Simulation summary

At the BEEF-vdW on rescaled rev-vdW-DF2 geometries level, the Sc_Ni defect 4.3 Å beneath the Al-terminated (100) surface of NiAl (remark: the same calculation in rev-vdW-DF2 missed its lab check on pure metals; the clean slab may be magnetic) shows a substitution energy (Sc taken from solid Sc, Ni returned to ferromagnetic solid Ni) of 2.06 eV. At the rev-vdW-DF2 level, substitutional Pt at the Si site 3.4 Å below the Si/Ti-terminated TiSi(210) surface (axes b < c < a) (remark: this method missed its lab check on pure metals) shows a substitution energy (Pt taken from solid Pt, Si returned to solid Si) of 0.42 eV and a segregation energy (from the like site 5.0 Å deep, negative if this site is favored) of -0.06 eV. According to PBEsol on r2SCAN geometries, Ru-site Ta in amorphous Ru72B28 (mean over sites) (remark: not checked against measurements; a learned potential made the glass) has a substitution energy (against bulk Ta and bulk Ru) of -0.96 eV. At the r2SCAN+rVV10 on rescaled rev-vdW-DF2 geometries level, one rhodium atom incorporated substitutionally on the tantalum sublattice 3.3 Å beneath the epsilon-TaN(10-11) surface terminated by nitrogen (remark: the same calculation in rev-vdW-DF2 missed its lab check on pure metals) shows a substitution energy (Rh taken from solid Rh, Ta returned to solid Ta) of 3.27 eV. According to rev-vdW-DF2, a single I_Si defect in the first atomic layer of Ti5Si3(0001) (Si/Ti termination) (I relaxes off the site) (remark: this method missed its lab check on pure metals) has a substitution energy (I taken from gaseous HI minus ½ H2, Si returned to solid Si) of -1.21 eV. At the rev-vdW-DF2 level, Zn in place of one Ti atom 4.6 Å below the Si/Ti-terminated C54-TiSi2(131) surface (axes a < b < c) (remark: this method missed its lab check on pure metals) shows a substitution energy (Zn taken from solid Zn, Ti returned to solid Ti) of 3.12 eV. At the r2SCAN+rVV10 on rescaled rev-vdW-DF2 geometries level, TiN(100) with one Ti at 2.2 Å depth replaced by Rh (remark: the same calculation in rev-vdW-DF2 missed its lab check on pure metals) shows a substitution energy (Rh taken from solid Rh, Ti returned to solid Ti) of 5.43 eV and a segregation energy (from the like site 4.2 Å deep, negative if this site is favored) of -0.39 eV. According to r²SCAN, Ru-site Bi in amorphous Ru50Ti50 (mean over sites) (remark: not checked against measurements; a learned potential made the glass) has a substitution energy (against bulk Bi and bulk Ru) of 1.46 eV. At the BEEF-vdW on rescaled rev-vdW-DF2 geometries level, a single titanium atom substituted into the molybdenum lattice 0.7 Å beneath the (111) face (remark: the same calculation in rev-vdW-DF2 missed its lab check on pure metals) shows a substitution energy (Ti taken from solid Ti, Mo returned to solid Mo) of -0.47 eV and a segregation energy (from the like site 5.2 Å deep, negative if this site is favored) of 0.09 eV. According to PBEsol on r2SCAN geometries, Nb-site Na in amorphous Ni60Nb40 (mean over sites) (remark: not checked against measurements; a learned potential made the glass; only 2 sites gave a value) has a substitution energy (against bulk Na and bulk Nb) of 2.31 eV. According to RPBE on r2SCAN geometries, Ta-site Ga in amorphous Ta75Si25 (mean over sites) (remark: not checked against measurements; a learned potential made the glass) has a substitution energy (against bulk Ga and bulk Ta) of 0.27 eV. According to r2SCAN+rVV10 on rescaled rev-vdW-DF2 geometries, the Si-terminated NiSi2(111) slab with Ir substituted at one Si site 3.0 Å below the surface (remark: the same calculation in rev-vdW-DF2 missed its lab check on pure metals) has a substitution energy (Ir taken from solid Ir, Si returned to solid Si) of 0.37 eV and a segregation energy (from the like site 4.6 Å deep, negative if this site is favored) of 0.30 eV.